First-principles data

According to PBEsol0, K₂LiTiCl₆ in #164 has a total magnetic moment per atom of 0.10 μB/atom.
According to MACE-MPA-0 (machine-learned potential), Ni₂Co₃Ru₅ in #38 (Amm2 ordered phase, 50% dissimilar pairs) has a relative energy vs. the Amm2 ordering with 60% heteroatomic pairs of 13.06 meV/atom.
According to HSE06+BSE, C3H5AuClN in P21/m (at 2 GPa) has a binding energy E_b of the lowest-energy direct exciton of 1.445 eV, a lowest bright exciton energy of 3.141 eV and a n_BSE(589 nm) of 2.009.
At the DFT-PBEsol level, Ag₂CdSiS₂Se₂ in #5 shows a formation energy per atom of -0.38 eV atom⁻¹.
According to DFT-r2SCAN, ordered Ga₀.₅Al₀.₅P₀.₂₅Sb₀.₇₅ in #5 (fixed Ga₂Al₂AsSb₃ cell) has a calculated VBM–CBM gap of 1.05 eV.
According to DFT-r2SCAN, Mg2Cd3Se3Te2 in R3m (-3% biaxial strain in the (10-10) plane) has a volume per atom of 29.5 Å³ per atom.
At the EAM (force field) level, NiAl₄ in #87 shows a volume per atom of 14.2 Å³ per atom.
According to SCAN, ordered Ga₀.₂Al₀.₈P₀.₄As₀.₆ in #160 has a calculated minimum vertical band gap of 1.861 eV.